crystal, case, functional, remark, shortest bond from adsorbate C to surface Rh [Å]
CH2 adsorbed on the bare (111) facet of Rh, "undissociated, 1.01 molecules/nm²", RPBE, "at best metastable, as a reacted form is lower in r2SCAN+rVV10", 2.02